Simulation summary

Within phonons alone in r2SCAN, at 300 K, Ti2CAs (space group P63/mmc) is found to have a mean free path of conduction electrons at 300 K with the r2SCAN meta-GGA of 3.3 nm.
Co2CrGa (space group Fm-3m) (j: 0.2, double counting: fixed, bands: r2scan, kelvin: 600) was studied in r2SCAN+DMFT at 600 K with J = 0.2 eV and a fixed double counting (remark: with mostly assumed scattering), where its κe(600 K) from paramagnetic DMFT equals 16.6 W/m·K.
Within r2SCAN+rVV10, the (40-1) facet of monoclinic Ag3CsTe2 (space group #12) is found to have a surface energy γ of 0.45 J m⁻².
cubic RhGdTe (space group #216) was studied in DFT (r2SCAN), where its formation energy equals -1.21 eV atom⁻¹.
CaV4O9 (space group P4/n) was studied in r2SCAN+U, where its ρ equals 3.73 g/cm3 and its E_compound − E_competing phases equals 8 meV per atom.
Within derived from AMSET without the carriers' screening of phonons (r2SCAN's bands fitted to HSE06's, with spin-orbit coupling), and from the phonons' Boltzmann equation (r2SCAN), tetragonal GaInN2 (space group #122) is found to have a ZT_max (p-type, T = 900 K, κph scaled from 300 K) of 0.119.
Within DFT (r2SCAN), orthorhombic Ba2Si (space group #62) is found to have a shear modulus of elasticity of 13 GPa and a Young's modulus of elasticity of 33 GPa.
anti-K2NiF4-type Ca4Sb2O was studied in DFT (r2SCAN), where its formation energy equals -1.86 eV atom⁻¹.